Computed values

According to DFT (PBEsol), K₃CsF₄ in Pm3̄m has a direction-averaged optical dielectric constant of 2.134, a n∞ (orientational average) of 1.461 and an extraordinary minus ordinary refractive index of 0.000.
At the DFT (PBE) level, Sn₂ZrHfBa₄O₁₂ in I4/mmm shows a direction-averaged optical dielectric constant of 4.726.
According to DFT (PBEsol), Ge₃SnSi₂N₈ in Pm has a direction-averaged optical dielectric constant of 5.083.